* manganese metal (Mn) (Cmcm), (010) surface, 13.7 Å thick film: HSE06 work function Φ 4.6 eV; vs expt.: Mn (I-43m): work function 3.83 eV (average of many determinations)
* BaMg2Ag2Ga2 (R-3m), (10-11) surface, 11.6 Å film: r2SCAN+SOC work function Φ 3.4 eV
* L12 Au3Cu, Pd-on-Cu substitution, 1 out of 8: r²SCAN substitutional energy -0.2 eV
* silver indium diselenide (AgInSe2) (R-3m), Te-on-Se substitution, 1 out of 26: PBEsol substitutional energy 0.4 eV
* RuAl2 (I4/mmm), Ta-on-Ru substitution, 1 out of 9: SOGGA (remark: doubtful) substitutional energy 2.9 eV
* TaNb7P8 (Cmm2), neutral Nb vacancy (site 1 of 4), 32-atom cell, from the pure elements: PET-OMat-S (machine-learned potential) ΔE_f 3.8 eV
* FeCo9 (P-6m2), C-on-Co substitution (site 2 of 5), 11.1% C-doped: PBEsol+DMFT largest long-lived d-shell local moment in the paramagnetic state 1.343 Bohr magnetons, instantaneous d-shell moment (maximum over sites) 2.215 Bohr magnetons
* sodium tetraiodoaluminate (NaAlI4) (I-4): r²SCAN formation enthalpy -1.2 eV/atom
* La2PdNiCu (P2_1/m), (001) surface, 14.0 Å thick film: HSE06 mean density of states in a window of roughly ±0.2 eV centred on E_F 0.490 states/eV per atom
* hexagonal zinc metatitanate: LDA theoretical largest E_g near the Fermi energy 2.987 eV, theoretical E_LUMO − E_HOMO 2.987 eV; vs expt.: band gap 3.06 eV
* In3Ga4P4As3 (R3m), Sb-on-P substitution (next to 4 In), 1 out of 12: LDA (remark: doubtful: it includes the strain energy of another functional's geometry) substitutional energy 0.7 eV
* HfSnPtSe6 (R3), nanosheet, 3-layer-thick film: rVV10 harmonic mean of the directional hole effective masses 1.762 m_0
* Zr3IrRhAuZn3 (P3), Al-on-Zn substitution, 1 out of 9: LDA mean density of states in a window of roughly ±0.4 eV centred on E_F 0.597 states/eV per atom
* ZrPdAg (P63/mmc), (11-20) surface, 7.1 Å film: PBEsol work function Φ 4.0 eV
* tetragonal WO3 (P4/ncc): LDA theoretical largest E_g near the Fermi energy 0.964 eV, theoretical E_LUMO − E_HOMO 0.964 eV; vs expt.: WO3 (monoclinic, P21/c): band gap 2.8 eV
* Mg4Pd5Au (P4/mmm), (110) surface, 4.5 Å thick film: r2SCAN+rVV10 (remark: doubtful) mean density of states in a window of roughly ±0.2 eV centred on E_F 0.279 states/eV per atom
* Cs3Ag2Cl3Br2 (I4/mmm): r²SCAN electron band mass 0.35 m_0
* MgNiO3 (R-3), neutral O vacancy, 40-atom cell: r²SCAN net spin magnetisation per cell 2 Bohr magnetons, largest local spin magnetic moment μ_spin 0.763 Bohr magnetons
* Ca6Pt5Ag (Cmmm): PET-OMat-S (machine-learned potential) Voigt–Reuss–Hill shear modulus 18.96 GPa, E_Hill 51.73 GPa, ν_H 0.364, polycrystalline longitudinal sound velocity 3.267 km s⁻¹, transverse wave speed c_T in a polycrystalline solid 1.510 km s⁻¹, Debye characteristic temperature from elastic data 180.6 K
* MgScCu2 (P6_3/mmc), (10-10) surface, 11.4 Å thick film: MS-B86bl mean density of states in a window of roughly ±0.2 eV centred on E_F 0.701 states/eV per atom
* Zr6AgIn (Pm-3), Mg substituting for In, 1 in 4: SevenNet-0 (machine-learned potential) substitutional energy 1.0 eV
* In5AlN5As (P1), Ga-on-In substitution (site 3 of 5), 1 out of 10: PBEsol mean density of states in a window of roughly ±0.4 eV centred on E_F 0.076 states/eV per atom
* HfTa2SiGe (Pmc2_1): PBEsol average volume per atom 16 Å³ per atom
* 4H(b)-tantalum diselenide, In-on-Ta substitution (site 1 of 2), 1 out of 16: HSE06+D3(BJ) (remark: doubtful: the cells may differ in a second way, such as a distortion that only some of them made, so their differences needn't come from the stated change) mean density of states in a window of roughly ±0.4 eV centred on E_F 0.361 states/eV per atom
* Bi2Sb2Se3Te3 (P2/m), nanosheet, 1L: rVV10 theoretical direct band gap 0.722 eV
* TiCo2Al5 (I4/mmm), Ni substituting for Co, 1 in 8: r²SCAN mean density of states in a window of roughly ±0.4 eV centred on E_F 0.430 states/eV per atom
* V (Pm-3n), (001) surface, 4.1 Å film: r²SCAN mean density of states in a window of roughly ±0.2 eV centred on E_F 1.733 states/eV per atom
* GaAl5As4Sb2 (Cm): HSE06 theoretical energy gap 0.4 eV
* MgLaZnIn2 (I-4m2), neutral Mg vacancy, 25-atom cell: SOGGA mean density of states in a window of roughly ±0.4 eV centred on E_F 0.467 states/eV per atom
* thallous phosphate (Tl3PO4) (P6_3), Pb-on-Tl substitution, 16.7% Pb-doped: r²SCAN theoretical largest E_g near the Fermi energy 2.587 eV, theoretical E_LUMO − E_HOMO 0.000 eV
* Sc2Ag2SnS6 (C2/m): PBEsol incompressibility 58 GPa
* CsHO (Pnma), (100) surface, 11.0 Å film: r2SCAN+rVV10 surface energy per unit area 0.4 J/m²